Crystal & Symmetry & Method & C44 [GPa] & Poisson's ratio (Hill) & v$_{L}$ (polycrystal) [km s⁻¹] & Transverse wave speed c$_{T}$ in a polycrystalline solid [km s⁻¹] & Θ$_{D}$ (elastic) [K] \\
\hline
Cd$_{6}$STe$_{5}$ & P-4m2, No. 115 & Stillinger-Weber (force field) & 25.79 & 0.291 & 3.598 & 1.953 & 203.6 \\